First-principles data

SevenNet-0 (machine-learned potential) predicts that Ba₂V₂Se₂OF₂ (No. 139) (remark: not the ground state) has a min. optical phonon freq. at Γ (imag. as negative) of -190.4 cm^-1.
SevenNet-0 (machine-learned potential) predicts that full-Heusler MnRh₂Ti (at the lattice parameters of MnRh₂Ga) has a min. optical phonon freq. at Γ (imag. as negative) of 93.42 cm^-1.
rVV10 predicts that KSnFI₂ (No. 11) (under biaxial strain of -3% in the (001) plane) has a min. optical phonon freq. at Γ (imag. as negative) of 33.11 cm^-1.
r2SCAN meta-GGA gives ScHfZr3 (Cm) (+0.8% biaxial strain in the (001) plane) a min. optical phonon freq. at Γ (imag. as negative) of 83.83 cm^-1.
rVV10 gives Pt3TeS2Se3 (Cm) (-2% uniaxial strain along [010]) a min. optical phonon freq. at Γ (imag. as negative) of 64.34 cm^-1.
PET-OMAD-S (machine-learned potential) predicts that NiAl₃ (nickel trialuminide) (No. 12) (uniaxial [100] strain of -1%) has a min. optical phonon freq. at Γ (imag. as negative) of 114.2 cm^-1.
HSE06 hybrid DFT gives Cs₂SrCdBi₂ (No. 115) a min. optical phonon freq. at Γ (imag. as negative) of 38.36 cm^-1.
DFT (PBEsol) gives Mg₃VRh₄ (No. 166) a min. optical phonon freq. at Γ (imag. as negative) of 122.5 cm^-1, a ρab (phonon-limited, 300 K) of 16.58 μΩ-cm, a phonon-limited electrical resistivity ρc at room temperature of 23.51 μΩ-cm, an electron-phonon coupling parameter of 0.202 and a mean free path le of conduction electrons at room temperature of 9.244 nm.
DFT (PBEsol) gives Ba₂Ca₃Ge (No. 166) a min. optical phonon freq. at Γ (imag. as negative) of 30.72 cm^-1.
PET-OMAD-S (machine-learned potential) predicts that Au5Ag (P-62m) (+0.75% shear strain between [0001] and [11-20]) has a min. optical phonon freq. at Γ (imag. as negative) of 48.75 cm^-1.
DFT (PBEsol) predicts that PbSnSSe (No. 160) has a min. optical phonon freq. at Γ (imag. as negative) of 42.87 cm^-1.
PET-MAD-S 1.6 (machine-learned potential) predicts that SrPt₄Ag (No. 216) has a min. optical phonon freq. at Γ (imag. as negative) of 66.09 cm^-1.